Computed values

* (101)-oriented Mg₂Pt₄Si₃ surface [Cmce, #64]: DFT (r2SCAN) surface energy 1.21 J/m²
* Ag2I3Br [P21/m], (11-1) surface: r2SCAN+rVV10 (remark: perhaps lowered by a distortion) surface energy 0.17 J/m²